First-principles data

calcium and hafnium co-doped zinc blende GaN, 4.17 at.% Ca and 4.17 at.% Hf on the cation sublattice (fully relaxed, single Ga44Ca2Hf2N48 SQS) was studied in r²SCAN+rVV10, where its effective coordination of Ga atoms equals 4.0, its average bond distance of Ga to its bonded neighbors equals 1.950 Å, its effective coordination of Hf atoms equals 4.0, its average bond distance of Hf to its bonded neighbors equals 2.037 Å, its effective coordination of Ca atoms equals 4.0 and its average bond distance of Ca to its bonded neighbors equals 2.226 Å.
Within DD-PBE0 on HSE06 geometries, Zn on Si's site in β-Si3N4 [P63/m] (charge -1, spin 1/2, about Cs symmetry) is found to have a total spin population on the N atoms of 0.98 electrons, a total spin population on the Si atoms of 0.01 electrons and a total spin population on the Zn atoms of 0.01 electrons.
Within PBEsol ΔSCF on r²SCAN+rVV10 geometries, a surface Ru atom (bonded to 6 Al and 4 Ru, and to O and C of the adsorbate; 0.1 Å above the adsorbate-free surface's top heavy atom; one of 4 alike) beside intact adsorbed Cr(CO)6 on bare RuAl(110) (coverage 1.00 per nm²) (remark: its lab check passed, but had no case like this; at best metastable, as a reacted form is lower) is found to have a Ru 3d5/2 CLS relative to the substrate component of 0.31 eV.
Within r²SCAN+rVV10, acetylacetone (enol) adsorbed on bare Ru(0001) (not dissociated, surface concentration 0.99E14 cm-2) is found to have a shortest C(adsorbate)-Ru(surface) bond length of 2.17 Å, a shortest O(adsorbate)-Ru(surface) bond length of 2.11 Å, a shortest H(adsorbate)-Ru(surface) bond length of 1.84 Å, a largest-magnitude change in C-O bond length on adsorption (signed) of 0.100 Å, a largest-magnitude change in C-H bond length on adsorption (signed) of 0.096 Å and a maximum change in C–C bond length upon adsorption of 0.049 Å.
amorphous Ti42Si8N50 with one Ti atom replaced by Ta (sample mean, one value per site) was studied in PBEsol on r²SCAN geometries (remark: not checked against measurements; a learned potential made the glass; sites were chosen for an easy hop of the host's atom), where its binding energy of the solute–V_Ti pair at neighbouring sites (positive = bound) equals 0.07 eV and its vacancy exchange barrier with a neighboring Ti vacancy equals 1.43 eV.
Within rev-vdW-DF2, free-standing 1T-HfSe2 monolayer with C at the Se site (remark: depends on the cell's size; one charge is never the lowest in HSE06 (negative U); such values missed their lab check) is found to have an ε(0/-1) − Ev of 0.19 eV, an Ec − ε(0/-1) of 0.38 eV and a vacuum-referenced (0/-1) charge transition level of -5.50 eV.
the aqueous cleavage of the Si-O bond of Si(OSiH3)2Cl-OSiH3 (a cluster model of SiO2) by water (3 further explicit waters, in pure water, associative path) was studied in PBE0-D3(BJ)/SMD//B3LYP-D4 (remark: this method missed its lab check), where its maximum Gibbs energy rise from the reactants or any minimum to a later transition state at 25 °C equals 64.5 kJ/mol and its log10 of the pseudo-first-order Eyring rate constant per bond in s⁻¹ at 25 °C in pure water equals 1.5.
the gas-phase dissociative ionization e⁻ + RuMeF3 → RuMeF2⁺ + F + 2 e⁻ was studied in ωB97M-V//ωB97X-D3(BJ) (remark: not checked against measurements; a ground state's spin is unsure), where its thermodynamic threshold (T = 0 K) equals 13.00 eV.
substitutional Cl on the O site in amorphous In-Zn-O (In:Zn = 1:2) (at an O site originally bonded to Zn at 2.02 Å, In at 2.09 Å, In at 2.13 Å, Zn at 2.22 Å, Fermi level at the conduction band minimum, against ½Cl2 and ½O2) was studied in DD-PBE0 (remark: a learned potential made the glass; not checked against measurements; one site in one model; may include the glass's own relaxation), where its energy required to form the defect in charge state +1 equals 1.89 eV.
Within DD-RSH-CAM, interstitial Ru in HfSiO4 [I41/amd] is found to have a nearest-neighbour distance dNN of Ru (neighbour: O), charge +5 of 1.89 Å, a nearest-neighbour distance dNN of Ru (neighbour: O), charge +4 of 1.92 Å, a nearest-neighbour distance dNN of Ru (neighbour: O), charge +3 of 1.97 Å, a nearest-neighbour distance dNN of Ru (neighbour: O), charge +2 of 2.02 Å, a nearest-neighbour distance dNN of Ru (neighbour: O), charge +1 of 2.04 Å and a nearest-neighbour distance dNN of Ru (neighbour: O), charge 0 of 2.02 Å.
An In atom (neighbours O at 2.05, 2.08, 2.08 and 2.21 Å; nearest metal Ga at 3.08 Å; 2.44 Å from the defect) at an O vacancy (charge +1; the missing O was bonded to 2 In and 1 Ga; nearest metals Ga at 1.8 Å, In at 2.3 Å, In at 2.4 Å, Ga at 3.2 Å and In at 3.4 Å) in InGaZnO4 (amorphous, low density, 5.24 g/cm³) was studied in r2SCAN (remark: a learned potential made the glass; this form is never the stable one in HSE06), where its site-projected s spin magnetisation (PAW sphere) equals 0.005 electrons, its l = 1 projected spin population in the atom's PAW augmentation sphere equals 0.002 electrons and its spin-up minus spin-down d occupation in the atom's PAW sphere equals 0.003 electrons.
Within DD-RSH-CAM, an O_P center in zinc-blende AlP (remark: this method missed its lab check) is found to have a most positive stable charge of 1 e and a lowest stable net charge of -1 e.
Within r²SCAN+rVV10, initially bare NiSi(010), in the setting Pnma, whose b is the shortest axis, after adsorbing 7.1 Cl per nm² (1.13 nm² cell) (remark: a rebuilt layer, which a real surface needn't reach; the starting surface has a lower form) is found to have a back bonds broken per computational cell of 11.
Within ωB97M-V//ωB97X-D3(BJ), the reactant complex of the gas-phase oxidative addition RhCp(CO) + CH3CH2I → Rh(C2H5)CpI(CO) (singlet spin state) (remark: not checked against measurements) is found to have a relative enthalpy ΔH at 298 K (isolated reactants taken as zero) of -117.4 kJ/mol.
WO2(CH3)Cl(ads) → WO2Cl(ads) + CH3(ads) on W(110) was studied in rev-vdW-DF2 (remark: this method missed its lab check; an earlier saddle may be higher; the saddle is mainly another motion than the bond's breaking), where its energy barrier for the surface reaction from the adsorbed initial state equals 0.41 eV.
Within r²SCAN+rVV10, GaN with 4.17% cation-site La doping in the layered-hexagonal (h-BN-type) phase, layers held planar (fully relaxed, single Ga46La2N48 SQS) is found to have a cell volume divided by the number of cation sites of 22.99 Å^3 and an axial ratio c/a of 1.426.